Computed values

PBEsol on HSE06 geometries gives a C–C defect pair (C(O)–C(O)) in baddeleyite (ZrO2) (charge +1, spin 1/2, on the O site with 3 Zr at a mean 2.09 Å and the O site with 3 Zr at a mean 2.09 Å, about C1 symmetry, nucleus: Zr with 5 O at 2.09 to 2.20 Å and 2 C at 2.24 to 2.33 Å, 2.33 Å from the atom with the most spin) (remark: hardly checked against measurements for such a metal; the orbital term is left out, and may be large; the isotropic part lacks core polarization) an anisotropic component (A∥ − A_iso)/2 of the ⁹¹Zr hyperfine tensor of -14.8 MHz.